DFT results

r²SCAN+U run on MnBa₂O₃ (#15) finished: percent change of axes for 1 percent of volume (a) = 0.62, percent change of axes for 1 percent of volume (b) = 0.19, percent change of axes for 1 percent of volume (c) = 0.18
r2SCAN run on Au₂BaF₈ (#82) (remark: signs depend on the cell's orientation) finished: second-harmonic coefficient (d31) = -0.61 pm/V, second-harmonic coefficient (d14) = -0.37 pm/V
r2SCAN run on Ga₄CuPdY₂ (#38) finished: superconducting temperature at other mu star (0.10) = 0.00 K, superconducting temperature at other mu star (0.16) = 0.00 K
r2SCAN run on SrLuCuSe3 (Cmcm) finished: mean longitudinal polar phonon = 22 meV
HSE06 + SOC run on Na₃H₅Se₄O₁₆ (#2), p-type carriers (remark: The holes are so heavy that they may hop rather than move in bands, which the calculation assumes) finished: Seebeck coefficient at 300 K (doping 1e+18 per cm³) = 811 μV/K, Seebeck coefficient at 300 K (doping 1e+19 per cm³) = 613 μV/K, Seebeck coefficient at 300 K (doping 1e+20 per cm³) = 414 μV/K, Seebeck coefficient at 300 K (doping 1e+21 per cm³) = 214 μV/K
r2SCAN run on PaCoTlS₃ (#63) finished: mean phonon frequency = 164 cm-1, Debye temperature of the mean phonon frequency = 314 K, widest phonon gap = 52 cm-1, zero point energy = 30.4 meV/atom, isochoric specific heat at 298 K = 0.237 J/(g K)
r2SCAN run on AlCuS₂ (#115), at T = 300 K finished: frequency below which heat is carried in 100 nm grains (50%) = 80 cm-1, frequency below which heat is carried in 100 nm grains (90%) = 195 cm-1
r2SCAN run on pyrite-type RuS2 (Pa-3) finished: nearest neighbours (S–S) = 2.19 Å, nearest neighbours (Ru–S) = 2.36 Å
r²SCAN + SOC run on WHoO₄Cl (#12), p-type carriers finished: Seebeck coefficient at 600 K (doping 1e+18 per cm³) = 749 μV/K, Seebeck coefficient at 600 K (doping 1e+19 per cm³) = 551 μV/K, Seebeck coefficient at 600 K (doping 1e+20 per cm³) = 351 μV/K, Seebeck coefficient at 600 K (doping 1e+21 per cm³) = 143 μV/K
r2SCAN run on BaSrInNbO6 (F-43m) finished: mean electronic permittivity = 4.39
r²SCAN+rVV10 run on YSbS₃ (#11), at T = 600 K finished: cubic forces at classical thermal displacements percent of harmonic = 25, four phonon percent of heat carrying phonons scattering = 12, tunnelling percent of conductivity = 14
r2SCAN run on A15 Nb₃Te finished: phonon-limited resistivity at 300 K = 34.0 μΩ cm